Relaxed structures from a DFT study of Cu(P(CH3)3)Cp adsorbed on Al/Cu-terminated η2-CuAl(001) (axes b < c < a)

They can include metastable forms and reference structures, such as a clean host or a free molecule. Learned potentials proposed many of the starting structures, and made any amorphous part.

A slab (Al72C8Cu67H14P), relaxed in rev-vdW-DF2 with the first 96 atoms held:
162
Lattice="12.7364 0 0 -3.9308 11.6078 0 0 0 30" pbc="T T F"
Al 2.988 1.012 6
Al 9.356 1.012 6
Cu 0.957 2.48 6.026
Cu 7.325 2.48 6.026
Al 1.677 4.881 6
Al 8.045 4.881 6
Cu -0.354 6.35 6.026
Cu 6.015 6.35 6.026
Al 0.367 8.75 6
Al 6.735 8.75 6
Cu -1.664 10.219 6.026
Cu 4.704 10.219 6.026
Al 0.236 0.08 6.053
Al 6.604 0.08 6.053
Al -1.074 3.949 6.053
Al 5.294 3.949 6.053
Al -2.385 7.819 6.053
Al 3.984 7.819 6.053
Cu 3.058 3.192 7.314
Cu 9.426 3.192 7.314
Cu 1.748 7.061 7.314
Cu 8.116 7.061 7.314
Cu 0.438 10.931 7.314
Cu 6.806 10.931 7.314
Cu 5.284 1.789 7.399
Cu 11.652 1.789 7.399
Cu 3.973 5.659 7.399
Cu 10.341 5.659 7.399
Cu 2.663 9.528 7.399
Cu 9.031 9.528 7.399
Al 0.909 2.464 8.638
Al 7.277 2.464 8.638
Al -0.401 6.334 8.638
Al 5.967 6.334 8.638
Al -1.711 10.203 8.638
Al 4.657 10.203 8.638
Al 3.487 1.181 8.86
Al 9.855 1.181 8.86
Al 2.177 5.05 8.86
Al 8.545 5.05 8.86
Al 0.866 8.919 8.86
Al 7.235 8.919 8.86
Al 4.754 3.767 9.083
Al 11.123 3.767 9.083
Al 3.444 7.636 9.083
Al 9.812 7.636 9.083
Al 2.134 11.505 9.083
Al 8.502 11.505 9.083
Cu 1.69 0.572 10.321
Cu 8.059 0.572 10.321
Cu 0.38 4.442 10.321
Cu 6.748 4.442 10.321
Cu -0.93 8.311 10.321
Cu 5.438 8.311 10.321
Cu 2.605 3.039 10.406
Cu 8.974 3.039 10.406
Cu 1.295 6.908 10.406
Cu 7.663 6.908 10.406
Cu -0.015 10.777 10.406
Cu 6.353 10.777 10.406
Al 3.986 1.35 11.72
Al 10.354 1.35 11.72
Al 0.37 2.282 11.668
Al 6.738 2.282 11.668
Cu 4.707 3.75 11.694
Cu 11.075 3.75 11.694
Al 2.676 5.219 11.72
Al 9.044 5.219 11.72
Al -0.941 6.151 11.668
Al 5.427 6.151 11.668
Cu 3.397 7.62 11.694
Cu 9.765 7.62 11.694
Al 1.366 9.088 11.72
Al 7.734 9.088 11.72
Al -2.251 10.02 11.668
Al 4.117 10.02 11.668
Cu 2.086 11.489 11.694
Cu 8.455 11.489 11.694
Cu 1.75 0.593 12.982
Cu 8.119 0.593 12.982
Cu 0.44 4.462 12.982
Cu 6.808 4.462 12.982
Cu -0.87 8.331 12.982
Cu 5.498 8.331 12.982
Cu 2.666 3.059 13.067
Cu 9.034 3.059 13.067
Cu 1.355 6.928 13.067
Cu 7.723 6.928 13.067
Cu 0.045 10.798 13.067
Cu 6.413 10.798 13.067
Al 4.659 3.734 14.305
Al 11.028 3.734 14.305
Al 3.349 7.604 14.305
Al 9.717 7.604 14.305
Al 2.039 11.473 14.305
Al 8.407 11.473 14.305
Al 0.818 2.442 14.523
Al 7.211 2.431 14.514
Al 5.882 6.315 14.519
Al -1.775 10.174 14.527
Al 4.607 10.184 14.547
Al -0.404 6.316 14.605
Al 0.816 8.939 14.749
Al 3.443 1.157 14.754
Al 9.802 1.18 14.793
Al 2.132 4.985 14.786
Al 8.459 5.026 14.801
Al 7.179 8.883 14.773
Cu 10.465 5.718 15.969
Cu 1.248 0.394 16.123
Cu 7.62 0.405 16.148
Cu 5.459 1.831 16.063
Cu 11.809 1.892 16.136
Cu 4.122 5.716 16.087
Cu -1.368 8.147 16.105
Cu 2.83 9.56 16.071
Cu 9.192 9.577 16.076
Cu -0.088 4.308 16.165
Cu 6.293 4.288 16.169
Cu 4.966 8.16 16.171
Al 1.407 11.219 17.145
Al 7.732 11.259 17.109
Al 1.461 2.58 17.198
Al 7.762 2.618 17.231
Al 4.025 3.51 17.157
Al 6.445 6.511 17.233
Al 2.622 7.346 17.167
Cu 3.387 1.088 17.267
Cu 9.72 1.186 17.323
Cu 1.986 4.997 17.318
Al 9.187 7.418 17.307
Cu 0.707 8.835 17.261
Cu 7.103 8.871 17.286
Al -1.264 10.32 17.291
Al 5.1 10.363 17.329
Cu 8.41 5.019 17.368
Al 10.41 3.663 17.47
Al -0.171 6.437 17.573
Cu -0.239 3.459 18.637
C 9.384 4.968 19.314
C 10.897 4.692 19.423
C -1.179 6.092 19.359
H 0.905 0.078 19.572
C 9.234 6.39 19.612
C -2.288 7.044 19.592
H 8.729 4.272 19.848
H -2.149 8.107 19.8
H 8.279 6.852 19.865
H 2.953 2.088 20.045
H -0.358 6.215 20.087
H 12.013 0.27 20.284
C 0.343 0.506 20.416
P 0.567 2.323 20.422
H 11.059 4.218 20.403
C 2.337 2.514 20.853
H 2.581 3.582 20.939
H 0.705 0.061 21.357
H 2.567 2.001 21.799
H 11.41 2.574 21.942
C -0.25 2.789 22.005
H -0.12 3.864 22.193
H 0.182 2.221 22.842

A slab (Al72C8Cu67H14P), relaxed in rev-vdW-DF2 with the first 96 atoms held:
162
Lattice="12.7364 0 0 -3.9308 11.6078 0 0 0 30" pbc="T T F"
Al 2.988 1.012 6
Al 9.356 1.012 6
Cu 0.957 2.48 6.026
Cu 7.325 2.48 6.026
Al 1.677 4.881 6
Al 8.045 4.881 6
Cu -0.354 6.35 6.026
Cu 6.015 6.35 6.026
Al 0.367 8.75 6
Al 6.735 8.75 6
Cu -1.664 10.219 6.026
Cu 4.704 10.219 6.026
Al 0.236 0.08 6.053
Al 6.604 0.08 6.053
Al -1.074 3.949 6.053
Al 5.294 3.949 6.053
Al -2.385 7.819 6.053
Al 3.984 7.819 6.053
Cu 3.058 3.192 7.314
Cu 9.426 3.192 7.314
Cu 1.748 7.061 7.314
Cu 8.116 7.061 7.314
Cu 0.438 10.931 7.314
Cu 6.806 10.931 7.314
Cu 5.284 1.789 7.399
Cu 11.652 1.789 7.399
Cu 3.973 5.659 7.399
Cu 10.341 5.659 7.399
Cu 2.663 9.528 7.399
Cu 9.031 9.528 7.399
Al 0.909 2.464 8.638
Al 7.277 2.464 8.638
Al -0.401 6.334 8.638
Al 5.967 6.334 8.638
Al -1.711 10.203 8.638
Al 4.657 10.203 8.638
Al 3.487 1.181 8.86
Al 9.855 1.181 8.86
Al 2.177 5.05 8.86
Al 8.545 5.05 8.86
Al 0.866 8.919 8.86
Al 7.235 8.919 8.86
Al 4.754 3.767 9.083
Al 11.123 3.767 9.083
Al 3.444 7.636 9.083
Al 9.812 7.636 9.083
Al 2.134 11.505 9.083
Al 8.502 11.505 9.083
Cu 1.69 0.572 10.321
Cu 8.059 0.572 10.321
Cu 0.38 4.442 10.321
Cu 6.748 4.442 10.321
Cu -0.93 8.311 10.321
Cu 5.438 8.311 10.321
Cu 2.605 3.039 10.406
Cu 8.974 3.039 10.406
Cu 1.295 6.908 10.406
Cu 7.663 6.908 10.406
Cu -0.015 10.777 10.406
Cu 6.353 10.777 10.406
Al 3.986 1.35 11.72
Al 10.354 1.35 11.72
Al 0.37 2.282 11.668
Al 6.738 2.282 11.668
Cu 4.707 3.75 11.694
Cu 11.075 3.75 11.694
Al 2.676 5.219 11.72
Al 9.044 5.219 11.72
Al -0.941 6.151 11.668
Al 5.427 6.151 11.668
Cu 3.397 7.62 11.694
Cu 9.765 7.62 11.694
Al 1.366 9.088 11.72
Al 7.734 9.088 11.72
Al -2.251 10.02 11.668
Al 4.117 10.02 11.668
Cu 2.086 11.489 11.694
Cu 8.455 11.489 11.694
Cu 1.75 0.593 12.982
Cu 8.119 0.593 12.982
Cu 0.44 4.462 12.982
Cu 6.808 4.462 12.982
Cu -0.87 8.331 12.982
Cu 5.498 8.331 12.982
Cu 2.666 3.059 13.067
Cu 9.034 3.059 13.067
Cu 1.355 6.928 13.067
Cu 7.723 6.928 13.067
Cu 0.045 10.798 13.067
Cu 6.413 10.798 13.067
Al 4.659 3.734 14.305
Al 11.028 3.734 14.305
Al 3.349 7.604 14.305
Al 9.717 7.604 14.305
Al 2.039 11.473 14.305
Al 8.407 11.473 14.305
Al 7.212 2.445 14.532
Al 0.838 2.458 14.542
Al -1.771 10.175 14.536
Al -0.404 6.313 14.622
Al 5.91 6.308 14.554
Al 4.611 10.186 14.556
Al 0.824 8.934 14.722
Al 3.435 1.153 14.765
Al 9.784 1.183 14.773
Al 2.115 4.998 14.804
Al 8.486 5.015 14.784
Al 7.173 8.889 14.774
Cu 1.218 0.417 16.15
Cu 5.441 1.845 16.07
Cu 11.79 1.859 16.054
Cu 4.118 5.703 16.083
Cu 10.492 5.692 16.067
Cu 2.827 9.579 16.073
Cu 9.188 9.574 16.073
Cu 7.596 0.423 16.159
Cu -0.097 4.312 16.208
Cu 6.286 4.28 16.174
Cu -1.389 8.12 16.156
Cu 4.955 8.14 16.181
Al 7.675 11.226 17.036
Al 2.632 7.357 17.137
Al 9.029 7.367 17.112
Al 1.385 11.25 17.146
Al 4.008 3.512 17.18
Cu 0.707 8.874 17.192
Cu 3.344 1.114 17.285
Cu 9.7 1.146 17.289
Al 1.384 2.596 17.282
Al 7.75 2.625 17.288
Cu 8.409 4.988 17.306
Al 6.383 6.462 17.332
Cu 7.058 8.855 17.289
Al -1.291 10.335 17.28
Al 5.052 10.346 17.343
Al 10.484 3.543 17.403
Cu 2.011 5.012 17.358
Al -0.087 6.469 17.621
Cu 0.065 4.025 18.797
H 0.489 0.143 19.273
H -1.798 7.296 19.396
H 11.52 0.475 19.737
C -0.812 6.91 19.666
H 0.426 8.776 19.792
C -0.166 0.556 20.055
C 0.29 7.729 20.067
H 2.584 1.692 20.3
C -0.612 5.606 20.282
P 0.249 2.316 20.351
H -1.439 4.922 20.474
C 1.178 6.953 20.815
C 0.621 5.667 20.977
H 8.784 11.584 20.981
C 1.935 2.151 21.063
H 2.147 7.276 21.192
H 2.353 3.135 21.312
H 10.87 2.58 21.513
H 1.076 4.868 21.557
C -0.813 2.619 21.826
H 1.921 1.515 21.961
H -0.618 3.603 22.27
H 12.101 1.839 22.581

A slab (Al72C8Cu67H14P), relaxed in rev-vdW-DF2 with the first 96 atoms held:
162
Lattice="12.7364 0 0 -3.9308 11.6078 0 0 0 30" pbc="T T F"
Al 2.988 1.012 6
Al 9.356 1.012 6
Cu 0.957 2.48 6.026
Cu 7.325 2.48 6.026
Al 1.677 4.881 6
Al 8.045 4.881 6
Cu -0.354 6.35 6.026
Cu 6.015 6.35 6.026
Al 0.367 8.75 6
Al 6.735 8.75 6
Cu -1.664 10.219 6.026
Cu 4.704 10.219 6.026
Al 0.236 0.08 6.053
Al 6.604 0.08 6.053
Al -1.074 3.949 6.053
Al 5.294 3.949 6.053
Al -2.385 7.819 6.053
Al 3.984 7.819 6.053
Cu 3.058 3.192 7.314
Cu 9.426 3.192 7.314
Cu 1.748 7.061 7.314
Cu 8.116 7.061 7.314
Cu 0.438 10.931 7.314
Cu 6.806 10.931 7.314
Cu 5.284 1.789 7.399
Cu 11.652 1.789 7.399
Cu 3.973 5.659 7.399
Cu 10.341 5.659 7.399
Cu 2.663 9.528 7.399
Cu 9.031 9.528 7.399
Al 0.909 2.464 8.638
Al 7.277 2.464 8.638
Al -0.401 6.334 8.638
Al 5.967 6.334 8.638
Al -1.711 10.203 8.638
Al 4.657 10.203 8.638
Al 3.487 1.181 8.86
Al 9.855 1.181 8.86
Al 2.177 5.05 8.86
Al 8.545 5.05 8.86
Al 0.866 8.919 8.86
Al 7.235 8.919 8.86
Al 4.754 3.767 9.083
Al 11.123 3.767 9.083
Al 3.444 7.636 9.083
Al 9.812 7.636 9.083
Al 2.134 11.505 9.083
Al 8.502 11.505 9.083
Cu 1.69 0.572 10.321
Cu 8.059 0.572 10.321
Cu 0.38 4.442 10.321
Cu 6.748 4.442 10.321
Cu -0.93 8.311 10.321
Cu 5.438 8.311 10.321
Cu 2.605 3.039 10.406
Cu 8.974 3.039 10.406
Cu 1.295 6.908 10.406
Cu 7.663 6.908 10.406
Cu -0.015 10.777 10.406
Cu 6.353 10.777 10.406
Al 3.986 1.35 11.72
Al 10.354 1.35 11.72
Al 0.37 2.282 11.668
Al 6.738 2.282 11.668
Cu 4.707 3.75 11.694
Cu 11.075 3.75 11.694
Al 2.676 5.219 11.72
Al 9.044 5.219 11.72
Al -0.941 6.151 11.668
Al 5.427 6.151 11.668
Cu 3.397 7.62 11.694
Cu 9.765 7.62 11.694
Al 1.366 9.088 11.72
Al 7.734 9.088 11.72
Al -2.251 10.02 11.668
Al 4.117 10.02 11.668
Cu 2.086 11.489 11.694
Cu 8.455 11.489 11.694
Cu 1.75 0.593 12.982
Cu 8.119 0.593 12.982
Cu 0.44 4.462 12.982
Cu 6.808 4.462 12.982
Cu -0.87 8.331 12.982
Cu 5.498 8.331 12.982
Cu 2.666 3.059 13.067
Cu 9.034 3.059 13.067
Cu 1.355 6.928 13.067
Cu 7.723 6.928 13.067
Cu 0.045 10.798 13.067
Cu 6.413 10.798 13.067
Al 4.659 3.734 14.305
Al 11.028 3.734 14.305
Al 3.349 7.604 14.305
Al 9.717 7.604 14.305
Al 2.039 11.473 14.305
Al 8.407 11.473 14.305
Al 0.845 2.45 14.54
Al 7.212 2.452 14.53
Al 4.601 10.174 14.538
Al -0.46 6.321 14.558
Al 5.901 6.308 14.551
Al -1.696 10.2 14.632
Al 3.414 1.181 14.8
Al 9.8 1.164 14.768
Al 2.111 5.026 14.783
Al 8.481 5.028 14.778
Al 0.805 8.869 14.802
Al 7.164 8.889 14.759
Cu 9.165 9.572 16.034
Cu 7.614 0.424 16.131
Cu 11.812 1.848 16.078
Cu 5.431 1.851 16.06
Cu 4.117 5.702 16.091
Cu 10.492 5.712 16.078
Cu 2.811 9.575 16.063
Cu 1.24 0.396 16.151
Cu -0.095 4.284 16.188
Cu 6.268 4.281 16.179
Cu 4.947 8.142 16.176
Cu -1.424 8.186 16.212
Al 2.621 7.382 17.121
Al 9.012 7.367 17.108
Al 7.73 11.242 17.098
Al 3.972 3.473 17.169
Al 10.371 3.513 17.176
Al 1.465 11.282 17.15
Cu 9.706 1.133 17.289
Al 1.337 2.573 17.322
Al 7.713 2.615 17.278
Cu 2.002 4.987 17.299
Cu 8.38 4.994 17.297
Al 0 6.506 17.335
Al 6.365 6.47 17.334
Cu 0.64 8.94 17.345
Cu 7.056 8.857 17.271
Al 5.088 10.351 17.287
Cu 3.327 1.044 17.352
Al -1.627 10.276 17.677
Cu 0.256 10.999 19.178
H 8.236 11.049 19.47
H 7.712 0.704 19.635
H -2.877 8.908 19.553
H 3.479 9.387 19.581
C -2.567 9.943 19.716
C -3.469 11.041 19.832
C 1.086 0.471 20.526
C -1.378 10.309 20.475
C 7.176 0.731 20.596
C 3.026 9.478 20.581
P 2.004 10.996 20.648
H 0.67 1.461 20.708
H 6.669 1.704 20.679
H 2.387 8.597 20.739
C 2.36 0.022 20.945
H -0.684 9.564 20.87
H 3.821 9.502 21.342
H 7.904 0.625 21.415
H 3.059 0.602 21.544
C 1.524 11.031 22.425
H 0.779 10.254 22.643
H 5.02 0.4 22.676
H 2.411 10.867 23.055
